At the r2SCAN+U level, LuTiO₃ perovskite (remark: without scattering by spins) shows a r2SCAN+U phonon thermal conductivity in the a direction at 300 K from Boltzmann transport theory of 5.06 W/mK, a lattice thermal conductivity along the b axis at 300 K (BTE, r2SCAN+U) of 4.09 W/mK, a lattice thermal conductivity along the c axis at 300 K (BTE, r2SCAN+U) of 4.32 W/mK, a maximum directional κL at 300 K from the r2SCAN+U phonon Boltzmann transport equation of 5.06 W/mK and an average lattice thermal conductivity of the isotopically pure crystal at 300 K (BTE, r2SCAN+U) of 4.51 W/mK.

According to r2SCAN+U, BiMnInO₅ in Pbam (remark: without scattering by spins) has a r2SCAN+U phonon thermal conductivity in the a direction at 300 K from Boltzmann transport theory of 3.41 W/mK, a lattice thermal conductivity along the b axis at 300 K (BTE, r2SCAN+U) of 2.82 W/mK, a lattice thermal conductivity along the c axis at 300 K (BTE, r2SCAN+U) of 5.75 W/mK, a maximum directional κL at 300 K from the r2SCAN+U phonon Boltzmann transport equation of 5.75 W/mK and an average lattice thermal conductivity of the isotopically pure crystal at 300 K (BTE, r2SCAN+U) of 4.01 W/mK.